First-principles data

| Compound | System | Theory | Remark | Result |
|---|---|---|---|---|
| SiCl2N(CH3)2 dissociation into N(CH3)2 and SiCl2 on the Ni-terminated (100) surface of δ-Ni2Si (lattice axes b < a < c) | - | rev-vdW-DF2 | not checked against measurements | energy change of the surface reaction, each species adsorbed on its own 0.31 eV |
| gas-phase dissociative ionization e⁻ + Fe(dmbd)(CO)2 → Fe(CO)2 + dmbd⁺ + 2 e⁻ | dmbd: 2,3-dimethylbutadiene | B2GP-PLYP-D3(BJ)//ωB97X-D3(BJ) | not checked against measurements; a ground state's spin is unsure; spin-contaminated | 0 K thermochemical threshold energy 9.99 eV |
| the gas-phase dissociative electron attachment e⁻ + C3F6 → CF2CFCF2⁻ + F | parent molecule: hexafluoropropene | ωB97M-V//ωB97X-D3(BJ) | not checked against measurements | 0 K thermochemical threshold energy 3.61 eV |
| aqueous-phase Si–C bond cleavage by H2O in a SiF3-CH3 cluster model of low-k organosilicate glass | associative pathway in pure water, 4 extra explicit H2O | r2SCAN-D4/SMD//B3LYP-D4 | this method missed its lab check | Gibbs energy change ΔG for forming the prereaction complex from the separated reactants at 25 °C 25.4 kJ mol⁻¹; ΔG of TS1 for Si-O bond formation at 25 °C with respect to the separate reactants 38.9 kJ mol⁻¹; free-energy difference at 25 °C (first intermediate, an adduct, minus separated reactants) 29.1 kJ mol⁻¹; Gibbs energy ΔG of transition state 2 (transfer of hydrogen) relative to the infinitely separated reactants at 25 °C 28.0 kJ mol⁻¹; ΔG of the second intermediate vs. separated reactants (adduct, 25 °C) 26.2 kJ mol⁻¹; Gibbs energy of the third transition state relative to the separated reactants (Si-C breaks and H transfer, 25 °C) 131.9 kJ/mol |
| first transition state in the aqueous cleavage of the Al-O bond of Al(OH)2(H2O)-OSi(OH)3 (a cluster model of a silicate of Al) by HF | 3 further explicit waters, etchant at 1 mol/L, a path on which the metal first binds the new group; at this point: Al-F forms and H transfer | B3LYP-D4/C-PCM | - | aluminum–oxygen separation along the bond to the leaving group 1.744 Å; modulus of the imaginary frequency ω_i 88 cm^-1; d(Al–F) of the forming bond 2.625 Å; angle between the forming bond and the leaving-group bond 81 ° |
| the aqueous equilibrium [Hf(OH)5(H2O)]⁻ ⇌ [Hf(OH)6]²⁻ + H⁺ | - | PBE0-D3(BJ)/SMD//B3LYP-D4 with 12 explicit outer waters | the same calculation in ωB97M-V/SMD missed its lab check; the method's mean absolute error on like measurements is 2.2 log units; a structure keeps a stray imaginary mode | dissociation constant (pKa, 25 °C) 8.8 |
| amorphous mixed oxide of indium, gallium and zinc in the atomic proportions 3:1:2 | O atom (neighbours Zn at 2.02 Å (which has 4 O), In at 2.10 Å (5 O), In at 2.17 Å (5 O), Zn at 2.39 Å (5 O)), pristine, quenched model 5 | HSE06 ΔSCF on r2SCAN geometries | not checked against measurements; a learned potential made the glass | E_B(O 1s) − ⟨E_B(O 1s, defect-free film)⟩ -0.60 eV |
| reaction Ti(HN(CH3)2)(N(CH3)2)N* → Ti(N(CH3)2)N* + HN(CH3)2* on N/Ti-terminated TiN(100) | - | r2SCAN+rVV10//rev-vdW-DF2 | this method puts whole depositions too far uphill | energy change of the surface reaction, each species adsorbed on its own 0.47 eV |
| an O vacancy with added 2 H near the interface of amorphous SiO2 on amorphous InGaZnO4 (model 2) | 3.2 Å into the amorphous InGaZnO4 from interface 1 | r2SCAN | one site in one model; the passivant doesn't stay bonded at the defect; the defect moves or rebonds away from this site; an unsure charge correction; its depth differs with its charge; not checked against measurements | binding energy (positive if bound) relative to 2 separate atoms of interstitial H 5.0 Å into the amorphous InGaZnO4, Fermi level at the CBM of amorphous InGaZnO4 1.02 eV |
| freestanding (001)-oriented rutile TiO2 (P42/mnm) film 10 cation layers thick | in-plane lattice constants optimized, areas taken before relaxation, unpassivated | r2SCAN+rVV10 | not checked against measurements | surface energy γ (mean of both faces) 1.7 J/m^2; abs. face-to-face vacuum-level offset 0.00 eV |
| OH-terminated amorphous HfO2 (6.7 OH nm⁻²) | reaction O-H* + Ru(tmm)(CO)3 → O-Ru(CO)3(tmm·H)* (Ru(tmm)(CO)3 = tricarbonyl(trimethylenemethane)ruthenium) at a full inhibitor layer of 3-hexyne (bound by hexyne + H* → C6H11*; 2.5 per nm²), less one molecule per cell,, A = 1.19 nm², P = 10 Pa | transition-state theory on r2SCAN+rVV10 | not checked against measurements; from a constrained structure, not a true saddle; one patch of a glass that a learned potential made; the product can fall back, so it assumes a further step that takes 1 s; the true top may be higher; with estimated vibrations | base-10 logarithm of the per-site net rate in s⁻¹ at 150 °C, assuming no competing reactions -12.9; base-10 logarithm of the per-site net rate in s⁻¹ at 250 °C, assuming no competing reactions -13.2; base-10 logarithm of the per-site net rate in s⁻¹ at 350 °C, assuming no competing reactions -13.4 |
| amorphous In-Ga-Zn oxide (In:Ga:Zn = 2:1:2) | O atom (bonded to 1 Ga and 3 Zn; 2.84 Å from the defect) at an O vacancy (charge +2; the missing O was bonded to 2 In and 1 Zn; nearest metals In at 2.3 Å, In at 2.4 Å, Zn at 2.8 Å, In at 2.8 Å and In at 3.1 Å) | LAK on r2SCAN geometries | such values missed their lab check; a learned potential made the glass | electric quadrupole coupling constant C_Q of the O-17 nucleus -2.55 MHz |